Simulation summary

r2SCAN run on MnNi3Te4 (P-3m1) finished: formation energy = -0.23 eV/atom
r²SCAN+rVV10 run on I-4 BPO4(100) on I-42d CuInS2(110) finished: work of separation = 0.219 J/m², shortest distance across = 2.56 Å, interface dipole = -0.751 eV
r²SCAN+rVV10 run on 1L-MoSe2/Sc(10-10) (remark: the sheet didn't stay whole) finished: unrelaxed work of separation = 3.74 J/m², spacing = 1.64 Å, work function of the contact = 3.67 eV, change of vacuum level on adding the sheet = 1.06 eV
r²SCAN+rVV10 with HSE06 band edges run on GeTe(100) (Fm-3m) on top of Ge(100) (Fd-3m) finished: valence offset (film less substrate) = 0.538 eV, conduction offset (film less substrate) = 0.148 eV